Simulation summary

## W4(N2)(N3H)(N3)22 in P1
HSE06+D3 results
remark: the magnetic order is undecided
largest atomic moment: 0.39 μB
magnetisation: 0.02 T
lead of parallel spins over the best other order: 0.0 meV per magnetic atom